Computed values

[revTPSS] ZrSi3O8 [C2/m]: formation energy from the elements = -2.77 eV per atom
[PET-OMat-S (machine-learned potential)] rhombohedral NbCr4C5 [R-3m]: B0 = 238 GPa
[PBE] trigonal Ga2PAs [P3m1]: conduction-band effective mass = 0.08 mₑ
[PBEsol] rhombohedral TaNb2WGe4 [R3m]: near-Fermi-level density of states (DOS, window half-width ≈ 0.2 eV) = 0.567 states/eV per atom
[PBEsol] PdNi3Ge4 [Pm]: unit-cell edge length a = 5.424 Å, b lattice parameter = 3.470 Å, c-axis length = 5.875 Å, density ρ = 8.604 g/cc, avg. NN distance rNN = 2.363 Å, interaxial angle β in the conventional cell = 90.22 deg
[MACE-MPA-0 (machine-learned potential)] monoclinic Mn2Ni4ZnGe [C2/m], uniaxial strain ∥ [001]: +2.4%: average volume per atom = 12.2 A^3/atom
[LDA] monoclinic Cd4Te3S [Cm]: calculated smallest direct gap = 0.271 eV
[PBEsol] ScTaFe2 [Fm-3m], on the lattice of TiTaFe2: avg. NN distance rNN = 2.575 Å, mean Sc-site bond distance (CN = 8) = 2.575 Å